Bi2Se3 (P21/m) (-3% biaxial strain in the (100) plane) was studied in r²SCAN, where its maximum first-shell Bi–neighbour separation r<sub>max</sub> equals 3.138 angstrom and its ε<sub>⊥</sub> (normal to the (100) plane) equals 3.279 %. Na<sub>2</sub>YBiTe<sub>3</sub>Se (#6) (-2% (010) biaxial strain) was studied in r²SCAN, where its maximum first-shell Bi–neighbour separation r<sub>max</sub> equals 3.120 angstrom and its ε<sub>⊥</sub> (normal to the (010) plane) equals 1.126 %. Sr<sub>2</sub>AuBiO<sub>6</sub> (#12) (-0.8% (010) biaxial strain) was studied in r²SCAN, where its maximum first-shell Bi–neighbour separation r<sub>max</sub> equals 2.156 angstrom and its ε<sub>⊥</sub> (normal to the (010) plane) equals 0.773 %. NiBi<sub>2</sub> (#12) (under an applied pressure of 1.5 GPa) was studied in r²SCAN, where its maximum first-shell Bi–neighbour separation r<sub>max</sub> equals 2.888 angstrom and its relative volume variation equals -3.087 %.